Simulation summary

KO6Sn2Y in Amm2, #38, starting from the Amm2 structure
functional: DFT-r2SCAN
lattice constant a: 8.098 Å
lattice constant b: 5.674 Å
lattice constant c: 5.768 Å
density: 5.782 g/cm³
mean distance to the nearest neighbour: 2.132 Å
shortest distance from Sn to another atom: 2.006 Å

YbH2 in Pnma, -2% uniaxial strain along [100]
functional: DFT-HSE06
remark: 4f levels left out
theoretical smallest direct gap: 4.939 eV

BiIW in P-6m2, #187, at 1 GPa
functional: DFT (LDA)
theoretical band gap: 0.00 eV

B8CrMo in C2/m, #12, +3% equibiaxial strain in (010), other strain components zero
functional: PET-OMat-S (machine-learned potential)
energy relative to the unstrained cell: 32.14 meV/atom
mean in-plane stress, positive in tension: 20.00 GPa

AgN4Sc2Ti in P-6m2, #187
functional: PET-MAD-S 1.6 (machine-learned potential)
elastic constant C44: 72.59 GPa
Poisson's ratio (Hill average): 0.380

ordered Cd0.5Zn0.5Te in P3m1, #156
functional: DFT-PBEsol
elastic constant C33: 86.79 GPa
elastic constant C44: 14.63 GPa

ordered Sn0.25Ge0.25Si0.5O2 in P1, #1, -2.4% biaxial strain parallel to (001)
functional: PW91
mean electron mass: 0.60 electron masses

Cd3SeTe2 in Imm2, #44, under +3.6% shear between [010] and [100]
functional: DFT-PBEsol
hole mass (harmonic mean over directions): 0.127 m_e
energy relative to the unstrained cell: 1.135 meV/atom
shear stress: 0.321 GPa